* monoclinic BiSe6Sn5 in P2_1/m: rev-vdW-DF2 average volume per atom 27.2 Å^3/atom
* CsNa2VS4 in I-42m: r²SCAN average volume per atom 28.2 Å^3/atom
* hexagonal OSnSr3 in P6_3/mmc: r²SCAN average volume per atom 27.6 Å^3/atom
* CdZnSeS in Pna21: r²SCAN average volume per atom 23.9 Å^3/atom
* tetragonal ordered Mg0.5Zn0.5BeTe2 in I-4: r²SCAN+rVV10 average volume per atom 26.3 Å^3/atom
* rhombohedral lithium hexafluoroantimonate (LiSbF6) in R-3: r²SCAN average volume per atom 12.7 Å^3/atom
* AlTiO3F in P42/m: r²SCAN average volume per atom 9.8 Å^3/atom
* monoclinic La23O48Pd in Pm: r²SCAN average volume per atom 15.5 Å^3/atom
* hexagonal Al6CaMg2O12 in P-6: HSE06 average volume per atom 8.8 Å^3/atom
* orthorhombic CoMn in Cmmm: r²SCAN average volume per atom 12.1 Å^3/atom
* triclinic Cu2HfNd3O28PS3Te4 in P1: r²SCAN+U average volume per atom 13.7 Å^3/atom
* triclinic CaMgP8 in P-1: r²SCAN+rVV10 average volume per atom 21.3 Å^3/atom